Calculated properties

* C₁₄H₂₆CdN₂O₁₂ (P1̄): r2SCAN+rVV10 E_hull 116 meV atom⁻¹, cohesive energy E_c 4.50 eV per atom, calculated density 1.79 g cm⁻³
* yttrium scandium tungsten carbide YScW₂C₃ (Cm): DFT-r2SCAN hyperbolic bandwidth 0.00 eV, average interband ε₂ between 800 and 2500 nm 35
* V₄Si₂C (Pbam): DFT-r2SCAN C44 106 GPa, C55 141 GPa, C66 170 GPa
* cesium protactinium nitride CsPaN₂ (R3̄m): DFT-r2SCAN nearest-neighbour bond length d(Pa–N) 2.33 Å, nearest-neighbour bond length d(Cs–N) 3.28 Å
* intermetallic BaRh₃Zn₂ (P6/mmm): DFT-r2SCAN mean Bader basin volume V_Bader of Ba 23.2 Å^3, mean Bader basin volume V_Bader of Rh 19.8 Å^3, mean Bader basin volume V_Bader of Zn 12.9 Å^3
* intermetallic Ta₂RhAu (Pmmm): DFT-r2SCAN intensity reflection coefficient at 450 nm 51 %, intensity reflection coefficient at 550 nm 59 %, intensity reflection coefficient at 633 nm 60 %, intensity reflection coefficient at 650 nm 61 %
* intermetallic Ru₂In₂Ga (P4/mbm): DFT-r2SCAN modulus of rigidity 62.4 GPa, Young's modulus 165 GPa, lateral contraction ratio ν 0.32, calculated density 9.60 g cm⁻³, bulk modulus B 151 GPa, universal elastic anisotropy index 0.26
* Tl2ZnNiF6 (P4/mmm): r2SCAN+U electron density-of-states effective mass 0.90 m_0, N_C (300 K) 2.1e+19 per cm³, energy separation to the next conduction band of the same spin 0.10 eV, m_h 2.0 m_0, hole DOS effective mass 5.3 m_0, hole effective density of states (Nv) at room temperature 3e+20 per cm³
* Zr(O₂)(SO₄) (Pnma): DFT-r2SCAN enthalpy of formation -2.02 eV per atom
* GaTi₄N₂S (P6̄m2): DFT-r2SCAN interband contribution to ε_2 at 0.5 eV 58, interband contribution to ε_2 at 0.75 eV 42, interband contribution to ε_2 at 1 eV 30, interband contribution to ε_2 at 1.25 eV 27, interband contribution to ε_2 at 1.5 eV 23, interband contribution to ε_2 at 2 eV 21
* intermetallic Ti₅FeCo₄ (P4/mmm): DFT-r2SCAN N_3d(E_F) of Ti in states/(eV·Ti atom) 0.65, N_3d(E_F) of Fe in states/(eV·Fe atom) 0.33, N_3d(E_F) of Co in states/(eV·Co atom) 0.19
* silver manganese telluride AgMnTe₂ (P1): r2SCAN+rVV10 enthalpy of formation -0.26 eV per atom
* yttrium gold silicide YAuSi (P6₃/mmc): DFT-r2SCAN plasma energy 3.58 eV, r.m.s. Fermi speed 4.66 ×10⁵ m/s, λ × ρ_0 21.1 ×10⁻¹⁶ Ω m², smallest principal plasma frequency 3.05 eV, highest plasma frequency ω_p in any direction 3.81 eV, electrical resistivity times electron mean free path (ρ·λ) for transport along the best axis 20.5 ×10⁻¹⁶ Ω m²
* intermetallic Ti₁₂NbSn₃ (Pmmm): DFT-r2SCAN site-projected magnetic moment of Nb 0.07 μ_B
* rubidium sodium rhodium hydride RbNa₂RhH₆ (P3̄m1): DFT-r2SCAN n(Rb 4p) per atom summed over filled states 6.0, DOS-weighted average of E − E_VBM over occupied Rb 4p states -10.69 eV, n(Rh 4d) per atom summed over filled states 8.4, DOS-weighted average of E − E_VBM over occupied Rh 4d states -0.90 eV, n(H 1s) per atom summed over filled states 1.3, DOS-weighted average of E − E_VBM over occupied H 1s states -1.82 eV
* CH₂ClHgN₅ (P2₁/c): r2SCAN+rVV10 electron effective mass m* 0.65 m_0